Calculated properties

Si(C2H4NO2)2(OH)4²⁻ ion in water solution, octahedral, singlet, ligand bound by 2 amine N; ligand, in any protonation state: glycinate by B3LYP-D4/C-PCM with no outer waters => shortest bond length from Si to the ligand's amine N 2.011 Å, longest bond length from Si to the ligand's amine N 2.066 Å, minimum silicon–oxygen bond length to an OH ligand 1.740 angstrom, longest Si–OH bond 1.759 angstrom